Calculated properties

Formula, Symmetry, Case, Functional, Result
CdHgZn2S4, P3m1, P3m1 atomic arrangement with 10% mixed pairs, HSE06@PBE, calculated bandgap 1.28 eV
ScIn3O6, R3, -, DFT (PBE), volume per atom 13.0 Å3/atom